Relaxed structures from a DFT study of these cases:
- H2 adsorbed on Cu2O(100) with 5.6 bridging OH per nm² (a model of copper's native oxide), carrying the product of O-H* + WCl5 → O-WCl4* + HCl
- the reaction WCl4* + H2 → WHCl3* + HCl on Cu2O(100) with 5.6 bridging OH per nm² (a model of copper's native oxide), carrying the product of O-H* + WCl5 → O-WCl4* + HCl

They can include metastable forms and reference structures, such as a clean host or a free molecule. Learned potentials proposed many of the starting structures, and made any amorphous part.

A slab (Cl4Cu64H15O40W, net moment 1 μB), relaxed in r2SCAN+rVV10 with the first 56 atoms held:
124
Lattice="11.9648 0 0 0 11.9648 0 0 0 27.5" pbc="T T F"
H 2.984 0.804 6.008
H 8.967 0.816 6.012
H 5.975 3.802 6.002
H 11.955 3.81 6.005
H 2.991 6.791 6.003
H 8.97 6.787 6
H -0.001 9.783 6.015
H 5.982 9.79 6.003
O 5.976 2.989 6.521
O 11.957 2.994 6.521
O 2.989 5.976 6.522
O 8.971 5.975 6.521
O 5.98 8.975 6.521
O 11.962 8.967 6.53
O 2.984 11.954 6.526
O 8.966 11.963 6.525
Cu 1.565 0.014 7.71
Cu 4.402 0.014 7.711
Cu 7.549 0.019 7.712
Cu 10.384 0.017 7.71
Cu 1.411 3.013 7.706
Cu 4.558 3.011 7.706
Cu 7.394 3.013 7.707
Cu 10.54 3.014 7.707
Cu 1.57 6.001 7.706
Cu 4.406 5.999 7.708
Cu 7.552 5.999 7.706
Cu 10.388 6.001 7.708
Cu 1.416 8.988 7.714
Cu 4.563 8.997 7.706
Cu 7.397 8.995 7.708
Cu 10.542 8.988 7.713
O 5.975 0.001 8.656
O 2.984 2.988 8.651
O 8.967 2.99 8.653
O 5.98 5.982 8.652
O 11.962 5.983 8.652
O 2.992 8.972 8.655
O 8.968 8.971 8.656
O 11.957 11.963 8.655
Cu 2.983 1.487 9.714
Cu 5.978 1.505 9.71
Cu 8.969 1.488 9.714
Cu 11.958 1.503 9.708
Cu 2.985 4.491 9.708
Cu 5.98 4.481 9.716
Cu 8.97 4.493 9.71
Cu 11.96 4.482 9.714
Cu 2.989 7.469 9.715
Cu 5.978 7.486 9.708
Cu 8.969 7.469 9.718
Cu 11.961 7.485 9.71
Cu 2.986 10.476 9.71
Cu 5.977 10.464 9.718
Cu 8.969 10.476 9.71
Cu 11.958 10.46 9.715
O 6.026 2.992 10.787
O 11.95 2.991 10.787
O 2.921 5.977 10.781
O 8.954 5.978 10.795
O 6.027 8.969 10.786
O 11.947 8.969 10.791
O 2.986 11.962 10.796
O 8.965 11.962 10.793
Cu 1.496 2.922 11.832
Cu 4.522 2.939 11.836
Cu 1.495 9.032 11.832
Cu 4.523 9.017 11.835
Cu 7.506 2.988 11.878
Cu 10.478 2.99 11.885
Cu 1.425 5.977 11.855
Cu 4.4 5.974 11.865
Cu 7.444 5.976 11.852
Cu 10.424 5.977 11.896
Cu 7.506 8.966 11.879
Cu 10.475 8.964 11.889
Cu 1.49 11.959 11.871
Cu 4.482 11.959 11.873
Cu 7.485 11.959 11.888
Cu 10.446 11.958 11.886
O 3.012 2.919 12.875
O 5.918 5.976 12.888
O 3.012 9.034 12.872
O 5.981 11.959 12.943
O 11.954 11.957 12.938
O 8.993 2.989 12.958
O 11.918 5.979 12.964
O 8.99 8.963 12.963
Cu 2.85 4.59 13.657
Cu 2.854 7.364 13.658
Cu 2.995 1.401 13.913
Cu 8.968 1.424 13.912
Cu 0.096 1.545 13.91
Cu 5.959 1.556 13.905
Cu 0.087 4.406 13.902
Cu 5.963 4.416 13.853
Cu 8.895 4.545 13.916
Cu 8.894 7.405 13.918
Cu 0.085 7.55 13.905
Cu 5.959 7.535 13.852
Cu 0.097 10.406 13.913
Cu 5.956 10.397 13.905
Cu 2.995 10.549 13.914
Cu 8.966 10.53 13.913
O 2.74 5.977 14.905
O 6.027 3.007 15.026
O 6.022 8.944 15.025
O 0.131 2.981 15.057
O 8.909 5.974 15.067
O 0.13 8.972 15.063
O 2.884 11.957 15.099
O 8.873 11.96 15.064
H 0.92 2.992 15.619
H 5.275 3.057 15.639
H 5.27 8.896 15.638
H 0.92 8.96 15.623
H 8.143 5.973 15.656
H 3.606 11.958 15.739
H 9.598 11.959 15.7
W 3.2 5.975 16.643
Cl 3.193 3.573 16.676
Cl 3.193 8.377 16.679
Cl 5.428 5.975 17.135
Cl 1.529 5.975 18.165

A slab (Cl4Cu64H15O40W, net moment 1 μB), relaxed in r2SCAN+rVV10 with the first 56 atoms held:
124
Lattice="11.9648 0 0 0 11.9648 0 0 0 27.5" pbc="T T F"
H 2.984 0.804 6.008
H 8.967 0.816 6.012
H 5.975 3.802 6.002
H 11.955 3.81 6.005
H 2.991 6.791 6.003
H 8.97 6.787 6
H -0.001 9.783 6.015
H 5.982 9.79 6.003
O 5.976 2.989 6.521
O 11.957 2.994 6.521
O 2.989 5.976 6.522
O 8.971 5.975 6.521
O 5.98 8.975 6.521
O 11.962 8.967 6.53
O 2.984 11.954 6.526
O 8.966 11.963 6.525
Cu 1.565 0.014 7.71
Cu 4.402 0.014 7.711
Cu 7.549 0.019 7.712
Cu 10.384 0.017 7.71
Cu 1.411 3.013 7.706
Cu 4.558 3.011 7.706
Cu 7.394 3.013 7.707
Cu 10.54 3.014 7.707
Cu 1.57 6.001 7.706
Cu 4.406 5.999 7.708
Cu 7.552 5.999 7.706
Cu 10.388 6.001 7.708
Cu 1.416 8.988 7.714
Cu 4.563 8.997 7.706
Cu 7.397 8.995 7.708
Cu 10.542 8.988 7.713
O 5.975 0.001 8.656
O 2.984 2.988 8.651
O 8.967 2.99 8.653
O 5.98 5.982 8.652
O 11.962 5.983 8.652
O 2.992 8.972 8.655
O 8.968 8.971 8.656
O 11.957 11.963 8.655
Cu 2.983 1.487 9.714
Cu 5.978 1.505 9.71
Cu 8.969 1.488 9.714
Cu 11.958 1.503 9.708
Cu 2.985 4.491 9.708
Cu 5.98 4.481 9.716
Cu 8.97 4.493 9.71
Cu 11.96 4.482 9.714
Cu 2.989 7.469 9.715
Cu 5.978 7.486 9.708
Cu 8.969 7.469 9.718
Cu 11.961 7.485 9.71
Cu 2.986 10.476 9.71
Cu 5.977 10.464 9.718
Cu 8.969 10.476 9.71
Cu 11.958 10.46 9.715
O 6.034 2.991 10.787
O 11.945 2.991 10.787
O 2.915 5.977 10.781
O 8.953 5.978 10.796
O 6.034 8.97 10.786
O 11.945 8.969 10.791
O 2.981 11.962 10.796
O 8.968 11.962 10.793
Cu 1.493 2.918 11.827
Cu 4.526 2.934 11.83
Cu 1.494 9.035 11.83
Cu 4.527 9.02 11.83
Cu 7.513 2.99 11.881
Cu 10.477 2.996 11.889
Cu 1.422 5.976 11.859
Cu 4.398 5.976 11.858
Cu 7.442 5.976 11.852
Cu 10.422 5.976 11.901
Cu 7.512 8.963 11.881
Cu 10.476 8.958 11.892
Cu 1.485 11.959 11.872
Cu 4.48 11.959 11.868
Cu 7.486 11.959 11.885
Cu 10.446 11.959 11.889
O 3.013 2.905 12.864
O 5.913 5.976 12.885
O 3.014 9.047 12.865
O 5.98 11.959 12.937
O 11.951 11.957 12.944
O 8.996 2.997 12.967
O 11.916 5.977 12.969
O 8.994 8.954 12.969
Cu 2.861 4.565 13.665
Cu 2.863 7.387 13.666
Cu 5.961 4.415 13.848
Cu 5.96 7.538 13.848
Cu 3 1.396 13.915
Cu 8.955 1.428 13.911
Cu 0.103 1.545 13.914
Cu 5.961 1.554 13.902
Cu 0.1 4.405 13.904
Cu 8.853 4.55 13.926
Cu 8.852 7.401 13.928
Cu 0.1 7.548 13.906
Cu 0.104 10.407 13.916
Cu 5.961 10.399 13.903
Cu 8.953 10.524 13.912
Cu 3.001 10.556 13.916
O 2.762 5.976 14.882
O 6.028 3.006 15.022
O 6.026 8.947 15.022
O 0.146 2.982 15.059
O 8.831 5.975 15.082
O 0.147 8.971 15.062
O 2.892 11.958 15.108
O 8.848 11.959 15.055
H 0.936 2.992 15.62
H 5.276 3.055 15.635
H 8.048 5.974 15.646
H 5.275 8.897 15.635
H 0.938 8.96 15.623
H 3.615 11.959 15.745
H 9.56 11.958 15.705
W 3.207 5.974 16.629
Cl 3.198 3.569 16.661
Cl 3.198 8.38 16.664
Cl 5.436 5.974 17.128
Cl 1.521 5.973 18.134

A slab (Cl3Cu64H16O40W, net moment 1 μB), relaxed in r2SCAN+rVV10 with the first 56 atoms held:
124
Lattice="11.9648 0 0 0 11.9648 0 0 0 27.5" pbc="T T F"
H 2.984 0.804 6.008
H 8.967 0.816 6.012
H 5.975 3.802 6.002
H 11.955 3.81 6.005
H 2.991 6.791 6.003
H 8.97 6.787 6
H -0.001 9.783 6.015
H 5.982 9.79 6.003
O 5.976 2.989 6.521
O 11.957 2.994 6.521
O 2.989 5.976 6.522
O 8.971 5.975 6.521
O 5.98 8.975 6.521
O 11.962 8.967 6.53
O 2.984 11.954 6.526
O 8.966 11.963 6.525
Cu 1.565 0.014 7.71
Cu 4.402 0.014 7.711
Cu 7.549 0.019 7.712
Cu 10.384 0.017 7.71
Cu 1.411 3.013 7.706
Cu 4.558 3.011 7.706
Cu 7.394 3.013 7.707
Cu 10.54 3.014 7.707
Cu 1.57 6.001 7.706
Cu 4.406 5.999 7.708
Cu 7.552 5.999 7.706
Cu 10.388 6.001 7.708
Cu 1.416 8.988 7.714
Cu 4.563 8.997 7.706
Cu 7.397 8.995 7.708
Cu 10.542 8.988 7.713
O 5.975 0.001 8.656
O 2.984 2.988 8.651
O 8.967 2.99 8.653
O 5.98 5.982 8.652
O 11.962 5.983 8.652
O 2.992 8.972 8.655
O 8.968 8.971 8.656
O 11.957 11.963 8.655
Cu 2.983 1.487 9.714
Cu 5.978 1.505 9.71
Cu 8.969 1.488 9.714
Cu 11.958 1.503 9.708
Cu 2.985 4.491 9.708
Cu 5.98 4.481 9.716
Cu 8.97 4.493 9.71
Cu 11.96 4.482 9.714
Cu 2.989 7.469 9.715
Cu 5.978 7.486 9.708
Cu 8.969 7.469 9.718
Cu 11.961 7.485 9.71
Cu 2.986 10.476 9.71
Cu 5.977 10.464 9.718
Cu 8.969 10.476 9.71
Cu 11.958 10.46 9.715
O 2.991 -0.001 10.787
O 0.047 2.991 10.785
O 5.979 2.99 10.792
O 2.953 5.978 10.786
O 8.949 5.978 10.797
O 5.986 8.968 10.789
O 11.954 8.968 10.794
O 8.958 11.961 10.79
Cu 7.503 2.979 11.83
Cu 10.505 2.986 11.833
Cu 4.469 0.007 11.876
Cu 1.53 2.965 11.873
Cu 4.512 2.975 11.903
Cu 1.48 6.009 11.876
Cu 4.413 5.956 11.891
Cu 7.44 5.963 11.864
Cu 10.442 5.992 11.877
Cu 1.482 9.017 11.866
Cu 4.494 9.009 11.855
Cu 7.474 8.957 11.868
Cu 10.461 8.963 11.871
Cu 7.473 11.949 11.878
Cu 1.506 11.961 11.865
Cu 10.453 11.952 11.866
O 9.01 2.974 12.885
O 5.92 5.922 12.92
O 11.952 6.03 12.938
O 2.995 9.03 12.917
O 8.965 8.953 12.936
O 0.005 11.938 12.913
O 5.963 11.945 12.936
O 3.013 3.004 12.969
Cu 2.805 4.677 13.738
Cu 3.001 7.358 13.709
Cu 2.918 1.424 13.907
Cu 9.011 1.409 13.856
Cu 6.182 1.528 13.889
Cu 11.946 1.535 13.872
Cu 6.193 4.356 13.853
Cu 8.977 4.535 13.855
Cu 11.908 4.452 13.874
Cu 8.944 7.389 13.89
Cu 5.973 7.486 13.878
Cu 11.929 7.58 13.916
Cu 5.988 10.388 13.898
Cu 11.946 10.393 13.897
Cu 8.99 10.525 13.885
Cu 2.982 10.578 13.903
O 6.508 2.948 15
O 11.768 2.989 14.971
O 9.02 5.953 15.033
O 2.867 6.055 15.039
O 6.131 8.931 15.007
O 8.938 11.957 15.039
O 2.851 0.011 15.097
O 11.853 8.993 15.092
H 8.263 5.925 15.631
H 9.697 11.957 15.634
H 3.609 0.06 15.692
H 0.409 3.05 15.722
H 5.888 2.983 15.745
H 5.5 8.895 15.734
H 0.627 8.999 15.711
W 3.298 5.287 16.586
Cl 5.555 5.905 16.61
Cl 3.918 3.075 16.953
Cl 1.173 4.739 17.326
H 3.188 6.463 17.793
